Computed values

RuCo3Ag in R3m, at 4 GPa / TM / density of states N(E) averaged over approximately E_F ± 0.2 eV: 1.141 states/eV per atom / spin polarisation near the Fermi level: -36.72 % / highest spin moment of any atom: 1.812 μ_B
Hf3SnSe3Te5 in P3m1, no. 156, 3 GPa / HSE06+D3(BJ) / density of states N(E) averaged over approximately E_F ± 0.4 eV: 0.131 states/eV per atom
Pb4Ge3Sn in Cmm2, +1% biaxial strain in the (100) plane / PET-OMat-S (machine-learned potential) (remark: doubtful: it relaxed to a cell whose proportions differ from the given one's by over 8%) / V/N: 34.9 Å3/atom
carbon dioxide phase III, -1.2% [100] uniaxial strain / GLLB-SC / effective mass of electrons: 0.75 m_0